Calculated properties

At the PBEsol level, B31 NiSi (-2% uniaxial strain parallel to [100]) shows a mean density of states in a window of roughly ±0.2 eV centred on EF of 0.237 states/eV per atom, an E_strain of 2.324 meV/atom and a uniaxial stress (tension positive) of -3.244 GPa. According to PBEsol, FeCo4Ge3 (P4/mmm) has an E_f of -0.1 eV per atom. According to PBEsol, BeMg2Zn2Te5 (R3m) (-1.2% uniaxial strain along [1-100]) has an E_strain of 0.685 meV/atom and a uniaxial stress (tension positive) of -0.635 GPa. According to PBEsol, Zr2AuAg (P4mm) has a mean density of states in a window of roughly ±0.2 eV centred on EF of 0.546 states/eV per atom, an average band velocity magnitude at EF of 4.820 10⁵ m/s, a Hill-averaged shear modulus GH of 58.95 GPa, an E_Hill of 154.2 GPa, an elastic stiffness c11 of 179.5 GPa and an elastic stiffness c12 of 112.3 GPa.